DFT results

Task: estimate the r²SCAN+U result for the (0001) surface of CoSnF6 (space group R-3) (ending in half a plane of Co over 3 F).
Answer: moment within spheres of topmost atoms (Co) 2.61 μB

Task: estimate the r²SCAN with HSE06 band edges result for V(O) in ZnPt₃O₆ (space group #65) (8p position, fractional coordinates 0.21, 0.37, 0, host decomposition products as atomic reservoirs) (remark: further charges may be stable).
Answer: formation energy with Fermi level at valence band top (charge 0) 1.38 eV and formation energy with Fermi level at valence band top (charge -1) 1.89 eV

Task: estimate the r²SCAN with HSE06 band edges result for Cl(O) in KNa₂O(OH) (space group #107) (lattice site 2a (0 0 0.36), growth environment most favourable for its incorporation).
Answer: formation energy with Fermi level at valence band top (charge +1) -1.29 eV, formation energy with Fermi level at valence band top (charge 0) 2.51 eV and formation energy with Fermi level at valence band top (charge -1) 6.51 eV

Task: estimate the HSE result for interstitial Ru diffusion in ordered zincblende InGaAs₂ (+1 charge state, unpaired electrons: 1) (remark: The search reached its limit of time before it had tried every likely hop, so a lower path is likelier than usual).
Answer: migration barrier (within the (0 0 1) plane) 0.57 eV

Task: estimate the r²SCAN with HSE06 band edges result for interstitial N in Sm2O2(CN2) (space group P-3m1) (remark: further charges may be stable).
Answer: zero phonon line (electron capture at charge 0) 2.81 eV, relaxation energy (electron capture at charge 0) 1.40 eV, mean phonon energy (electron capture at charge 0) 90 meV, classical barrier to nonradiative capture (electron capture at charge 0) 0.36 eV, emission peak if radiative (electron capture at charge 0) 1.42 eV and emission width at 300 K (electron capture at charge 0) 0.86 eV

Task: estimate the r²SCAN result for a (001)-oriented surface of strontium azide (space group #70) (top layer a half layer of N, then Sr).
Answer: outer atoms move out from slab middle (N) 0.05 Å

Task: estimate the r²SCAN result for a (110)-oriented surface of Mg₃Nb₂O₈ (space group #64) (top layer O, then a half layer of O and MgNbO).
Answer: surface energy 1.08 J/m2

Q: What does r²SCAN with HSE06 band edges give for Tb(La) in scheelite-type lanthanum arsenate (at the chemical potential limit most favorable to the defect) (remark: further charges may be stable)?
A: The formation energy with Fermi level at valence band top (charge 0) is 0.33 eV.